Formula & Symmetry & Theory & Calculated band gap Eg [eV] & experiment \\
\hline
Cs3BAs2 & C2/c & HSE06 hybrid DFT & 2.15 & Cs3BAs2 (monoclinic): band gap 1.8 eV (single crystal) \\
Zn3SeS2 & Cc & r2SCANh & 3.01 & - \\
CuMg2InSe4 & I-4 & r2SCANh & 1.85 & - \\
KZnAs & P-6m2 & HSE06 hybrid DFT & 1.13 & - \\
Sc2SiO5 & C2/c & DD-r2SCANH & 8.04 & - \\
Bi2CuFeO6 & R3 & r2SCANh & 1.14 & - \\
Sn3SiO8 & Immm & r2SCAN meta-GGA & 2.27 & - \\
Sc2GeTe4 & C2/m & HSE06 hybrid DFT & 0.78 & - \\
InSbSe & Pnma & HSE06 hybrid DFT & 1.47 & - \\
Al2GeTe & I-42d & HSE06 hybrid DFT & 1.64 & - \\
Li2CN2 & I4/mmm & r2SCAN meta-GGA & 4.06 & - \\
Cu2CdGeTeSe3 & Cm & B3LYP & 0.84 & - \\
Cu2CdSnTe2S2 & C2 & HSE06 hybrid DFT & 0.91 & - \\
BaSi2O5 & C2/c & G0W0 with spin-orbit coupling & 7.97 & - \\
InS & R3m & HSE06+D3 & 1.67 & InS (orthorhombic, Pnnm): band gap 1.9 eV \\
scheelite-type ZrSiO4 & - & DD-r2SCANH with spin-orbit coupling & 7.01 & ZrSiO4 (phase not stated): band gap 6.5 eV \\